Calculated properties

| Crystal | Method | Remark | n-type SBH [eV] | p-type SBH [eV] |
|---|---|---|---|---|
| hexagonal AuSn (10$\bar{1}$1)/tetragonal BaHfN$_{2}$ (001) | r2SCAN+rVV10 with HSE06 band edges | this method failed a lab check: a barrier's change between two metals on one substrate | 1.37 | 0.77 |